Calculated properties

Q: What does r2SCAN+rVV10 give for the reaction SiHCl(g) → SiHCl* (addition to dangling bonds; the Si atom bridges the two sites) at two neighbouring rebonded atoms at a step's foot (bare Si and bare Si) on 2×1-reconstructed Si(001) with rebonded SB steps, otherwise H-terminated (4.73 nm² cell)?
A: The d(Si–Si) in the product, shorter of two new bonds is 2.39 Å and the newly formed Si–Si bond length in the product (longer of two) is 2.39 Å.

Q: What does harmonic transition-state theory on optB88-vdW//rev-vdW-DF2 give for the reaction SiF2I* → SiF2* + I* on Si-terminated NiSi2(111) (remark: the same calculation in rev-vdW-DF2 missed its lab check on barriers)?
A: The log10 of the forward rate constant in s⁻¹ at 200 °C is 5.3, the log10 of the forward rate constant in s⁻¹ at 300 °C is 6.6, the log10 of the forward rate constant in s⁻¹ at 400 °C is 7.4 and the log10(k_rev/s⁻¹) at 300 °C, per site at unit coverages is 6.7.

Task: estimate the PBEsol on rescaled r2SCAN geometries result for a free-standing 1.48 nm thick (110) film of RuAl in Pm-3m (7 atomic layers) (remark: functionals differ widely on its moments).
Answer: electronic density of states at the Fermi energy, N(EF) 0.808 states/(eV atom)

Task: estimate the r2SCAN+rVV10 result for the reaction Li(CH3CN)* + F* → Li vacancy + LiF(CH3CN)(g) at a top Li atom (originally bonded to 5 F) on LiF(100) facet (1.18 nm² cell) (remark: not checked against measurements).
Answer: desorption energy (E_des) of the etch product 3.70 eV

Task: estimate the ωB97M-V//r2SCAN+rVV10 result for H2 adsorbed on methylated amorphous SiO2 (a model of SiOCH), with 2.8 Si-CH3 and 1.4 OH per nm², carrying the product of O-H* + RuCpEt(CO)2 → O-RuEt(CO)2* + CpH (1.45 nm² cell) (remark: not checked against measurements; one patch of a glass that a learned potential made; the adsorbed molecule has a nearly broken bond; the slab may have a lower form).
Answer: energy of molecular adsorption, with negative values meaning bound -0.33 eV

Q: What does B3LYP-D4/C-PCM with no outer waters give for [Co(C₂H₃N₃)(H₂O)₅]²⁺ in aqueous solution (octahedral, quartet, ligand bound by 1 ring N, protonated at ring N; ligand, in any protonation state: 1,2,3-triazole)?
A: The O-H bond distance (most positive H) is 0.971 Å, the zero-point vibrational energy is 485.2 kJ mol⁻¹ and the coordination number of Co is 6.

Task: estimate the DFT-r2SCAN result for Ti at the Σ7 (0001) twist grain boundary in hcp Ru (substituting for Ru 3.2 Å from the boundary plane, one solute atom per 1.33 nm²) (remark: this method missed its lab check).
Answer: impurity segregation energy with respect to the substitutional position in bulk Ru (negative = attractive) 0.04 eV

Q: What does ωB97M-V//ωB97X-D3(BJ) give for dissociative ionization of gas-phase TaO₂Cl by electron impact to give TaOCl⁺ + O + 2e⁻ (remark: not checked against measurements)?
A: The 0 K thermochemical limit for the reaction is 14.82 eV.

Q: What does ωB97M-V/SMD//B3LYP-D4 with 12 explicit outer waters and a learned potential's vibrations give for the aqueous conversion of [Sc(C2H6O7P2)(H2O)5]⁺ (capped octahedral, singlet, ligand bound by 2 phosphoryl O, protonated at alcohol O and phosphoryl O ×2) to [Sc(C2H6O7P2)(H2O)5]⁺ (pentagonal bipyramidal, singlet, ligand bound by 2 phosphoryl O, protonated at alcohol O and phosphoryl O ×2) (ligand, in any protonation state: 1-hydroxyethane-1,1-diphosphonate) (remark: not checked against measurements; unsure by about 10 kJ/mol)?
A: The ΔG° at 25 °C is 17.0 kJ mol⁻¹.

Task: estimate the RPBE on rescaled r2SCAN geometries result for a free-standing 4.1 nm thick (0001) film of Os in P63/mmc (19 atomic layers, 300 K, current along [11-20]) (remark: not checked against measurements; a lower magnetic state may have been missed).
Answer: ballistic conductance per unit width 64.1 G₀/nm, ballistic conductance per unit cross-sectional area 1.20 ×10¹⁵ S/m², ballistic conductance per area normalized to the bulk value 1.03 and fraction of bulk conductivity at the same constant scattering time 0.967

Task: estimate the r2SCAN+rVV10 result for Be and Sn co-doped wurtzite AlN (4.17% and 4.17% of cation sites, respectively) (stress-free, one quasi-random Al44Be2Sn2N48 cell).
Answer: mean Z* of N normal to the c axis -2.53 e and average Born effective charge of N, ∥ c -2.69 e

Task: estimate the transition-state theory on r2SCAN+rVV10 result for tetrakis(dimethylamido)hafnium adsorbed on a full inhibitor layer of pyridine (bound by pyridine → C5H4N* + ½ H2; 4.7 per nm²) on bare Cu(111) (1.48 nm² cell, gas at 10 Pa) (remark: not checked against measurements; with estimated vibrations).
Answer: lg θeq for molecular adsorption at 250 °C, with no reactions considered -9.8

Q: What does DD-RSH-CAM give for a Sn dopant on an Y site in cubic Y₂O₃ in Ia-3, No. 206 (on the 8a site with 6 O neighbours at a mean 2.28 Å) (remark: the host's gap may be too wide; this method missed its lab check)?
A: The ε(+/−) − Ev is 5.17 eV and the Ec − ε(+/−) is 1.91 eV.

Task: estimate the r2SCAN+rVV10//rev-vdW-DF2 result for an adlayer of atomic Ni on Ni(111) (0.85 nm² cell) (remark: not checked against measurements; lies above a mixture of thinner and denser layers in rev-vdW-DF2).
Answer: mean formation energy per adsorbate at 4.7 per nm², against Ni(s) 0.77 eV, mean formation energy per adsorbate at 7.1 per nm², against Ni(s) 0.60 eV, mean formation energy per adsorbate at 9.4 per nm², against Ni(s) 0.42 eV, mean formation energy per adsorbate at 11.8 per nm², against Ni(s) 0.35 eV, mean formation energy per adsorbate at 14.2 per nm², against Ni(s) 0.23 eV and mean formation energy per adsorbate at 16.5 per nm², against Ni(s) 0.12 eV

Q: What does DFT-HSE06 give for an interstitial B atom in diamond-cubic Ge (remark: a lower state may be missing; a further charge may be stable; this method missed its lab check)?
A: The lower end of the stable charge-state range is -1 e.

Q: What does DFT-HSE06 give for interstitial O in alpha-Al₂O₃ (net spin 1 μB at charge +1 and 0 μB at charge 0) (remark: such values missed their lab check)?
A: The emission FWHM at 0 K for electron capture in charge state +1 is 0.51 eV.

Task: estimate the r2SCAN + Landauer transport result for H solute at a symmetric Σ11 (332)/[1-10] tilt boundary in BCC Mo (interstitial, 4.3 solute atoms per nm²) (remark: this method missed its lab check on pure metals' clean boundaries; may not be converged).
Answer: ΔRA relative to the clean boundary -0.010 fΩ m², specific resistance (resistance × area) 0.904 fΩ m², average probability of electron reflection 52.1 % and conductance per area from the Landauer formula 0.5763 ×10¹⁵ S/m²

Task: estimate the DFT (LDA) result for h-BN-like Al₀.₆₇Sc₀.₃₃N with 4.17% Lu substitution on the cation sublattice, layers constrained to be planar (stress-free, one quasi-random Al30Sc16Lu2N48 cell) (remark: the same calculation in HSE06 missed its lab check).
Answer: calculated electronic band gap (counting any defect levels) 1.22 eV

Task: estimate the r2SCAN-D4//PBE0-D3(BJ) result for the gas-phase reaction Zn(C2H5)F → ZnF + C2H5 (remark: not checked against measurements).
Answer: molar enthalpy of reaction at 298 K 273.0 kJ mol⁻¹

Q: What does PBEsol ΔSCF on r2SCAN+rVV10 geometries give for a Ru atom (bonded to 4 O, and to N of the surface) of intact adsorbed RuO4 on bare TiN(100) (coverage 0.86 per nm²) (remark: its lab check passed, but had no case like this; partly dissociated, with a bond stretched by over 18%; its calibration, in a metal, may not carry over; less sure for a transition metal in a compound)?
A: The Fermi-referenced Ru 3d5/2 XPS binding energy calibrated to a single measured peak is 280.39 eV.

Q: What does harmonic transition-state theory on r2SCAN+rVV10//rev-vdW-DF2 give for the reaction Ir(acac)(CO)2* → Ir(CH3C(O)CC(CH3)O)(CO)2* + H* on Ir(111) (acac: acetylacetonate) (remark: the same calculation in rev-vdW-DF2 missed its lab check on barriers)?
A: The log10 of the forward rate constant in s⁻¹ at 200 °C is 3.3, the log10 of the forward rate constant in s⁻¹ at 300 °C is 4.9, the log10 of the forward rate constant in s⁻¹ at 400 °C is 6.0, the log10(k_rev/s⁻¹) at 300 °C, per site at unit coverages is 1.9 and the log10 of the reaction probability per gas-surface collision at 300 °C is 0.0.

Q: What does ωB97X-D3(BJ) give for the transition state of the gas-phase ligand exchange Ir(EtCp)(cod) + Al(CH3)3 → Ir(CH3)(cod) + Al(EtCp)(CH3)2 (singlet path, step 1 of 2; cod: 1,5-cyclooctadiene)?
A: The absolute frequency of the imaginary mode is 104 cm⁻¹ and the Hirshfeld group charge Q of the atoms originating from the first reactant is 0.24 e.

Q: What does r2SCAN + Boltzmann transport with a constant mean free path give for SrPb in Cmcm, No. 63 (r2SCAN structure, axes c < a < b) (remark: not checked against measurements)?
A: The transverse orbital magnetoresistance Δρ/ρ at Bλ = 100 T nm (averaged over three axes) is 1.1 %, the transverse orbital magnetoresistance Δρ/ρ at Bλ = 1000 T nm (averaged over three axes) is 38 %, the orbital magnetoresistance with field parallel to current (average of three axes, B times mean free path = 100 T nm) is 0.60 % and the orbital magnetoresistance with field parallel to current (average of three axes, B times mean free path = 1000 T nm) is 8.8 %.

Q: What does ωB97M-V//ωB97X-D3(BJ) give for gaseous hfac (name: the neutral radical of the hexafluoroacetylacetonato ligand) (remark: the ion is at best metastable)?
A: The cation relaxation energy (E_rearranged − E_neutral geometry) is -1.34 eV.

Q: What does B2GP-PLYP-D3(BJ)//ωB97X-D3(BJ) give for the gas-phase dissociative ionization e⁻ + ZnCl2(SMe2) → ZnCl(SMe2) + Cl⁺ + 2 e⁻ (remark: not checked against measurements)?
A: The 0 K thermochemical limit for the reaction is 17.43 eV.

Task: estimate the r2SCAN-D4//ωB97X-D3(BJ) result for the gas-phase dissociative electron attachment e⁻ + InMe(O2CH) → In(O2CH) + CH3⁻ (remark: not checked against measurements).
Answer: 0 K thermochemical limit for the reaction 0.85 eV

Task: estimate the DFT-r2SCAN result for Al in Fm-3m, No. 225 (in tension along [100], other stresses relaxed).
Answer: initial modulus of elasticity 100 GPa

Task: estimate the PBEsol ΔSCF on r2SCAN+rVV10 geometries result for a surface Al atom (bonded to 3 N and F; 1.9 Å below the adsorbate-free surface's top heavy atom; one of 2 alike) beside reacted SiCl4 (split into Cl3Si (on F) and Cl (on Al)) on AlN(0001), with three F for every four top Al atoms (coverage 1.00 per nm²) (remark: its lab check passed, but had no case like this; the slab has an unscreened polarization field; the slab's own field lowers the top's lines by roughly 0.55 eV against the substrate's; its calibration, in a metal, may not carry over; other products may be lower).
Answer: Al 2p3/2 BE (vs. E_vac of the adsorbate-free surface, one-point calibration to experiment) 80.59 eV

Task: estimate the DFT-r2SCAN result for w-ZnO with 8.33% La and 4.17% compensating vacancies on the cation sublattice (stress-free, one quasi-random Zn42La4O48 cell, single domain) (remark: not checked against measurements).
Answer: piezoelectric coefficient e33 1.24 C/m2, piezoelectric coefficient e31 -0.45 C/m2, piezoelectric coefficient e15 -0.28 C/m2 and clamped-film piezoelectric coefficient e31,f -1.04 C/m2

Q: What does ωB97M-V/SMD//B3LYP-D4 give for HF-mediated Si–O bond scission in the SiO₂ model cluster Si(OH)₃-OSi(OSiH₃)₃ in water (3 further explicit waters, etchant at 1 mol/L, associative path) (remark: this method missed its lab check; in ωB97M-V/SMD it lies below a neighboring minimum, so is no barrier from that side)?
A: The free energy of the hydrogen-transfer transition state TS2 with respect to the isolated reactants at 25 °C is 23.0 kJ mol⁻¹.

Task: estimate the r2SCAN+rVV10//rev-vdW-DF2 result for SiF adsorbed on Si-terminated C49-TiSi2(021) (axes a < c < b) (remark: the same calculation in rev-vdW-DF2 missed its lab check).
Answer: formation energy relative to HF(g), SiH₄(g) and H₂(g) -1.87 eV

Q: What does DFT-HSE06 give for an O vacancy near the interface of Hf₀.₅Zr₀.₅O₂/SiO₂ on Si(001) (0.1 Å into the amorphous Hf0.5Zr0.5O2 from interface 3, the second interface of SiO2 with Hf0.5Zr0.5O2, at a site bonded to 1 Si + 1 Zr) (remark: one site in one model; one charge is only metastable; a lower structure may be missing; this method missed its lab check; includes rebonding)?
A: The mass-weighted atomic displacement on charge capture or emission, ΔQ (+2/0) is 20.0 amu^½ Å.